| Formula | Case | Method | Remark | Energy change on moving the solute from a substitutional site in bulk MoSi2 to the most stable segregation site [eV] |
|---|---|---|---|---|
| substitutional P on Si sites at the (103)[010] symmetric tilt grain boundary of C11b-MoSi2 | one impurity atom per 0.99 nm² | RPBE | not checked against measurements | -0.03 |